Compound  Symmetry  Theory  Resistivity–mean free path product along the worst axis [×10⁻¹⁶ Ω m²]
Pt₄Cu  R-3m  r²SCAN  9.25